First-principles data

When the (110) face of C5Ta2Zr4 [C2/m] (film thickness 9.3 Å) is calculated with r²SCAN+D3(BJ)-ATM, the density of states within about 0.2 eV of the Fermi energy is 0.470 states/eV per atom.
We ran r2SCAN on AsRhZr [F-43m] and found that its vL (polycrystal) is 5.542 km s⁻¹, its transverse acoustic velocity vT in polycrystalline form is 2.821 km s⁻¹ and its Debye temperature ΘD from the average sound velocity is 354.6 K.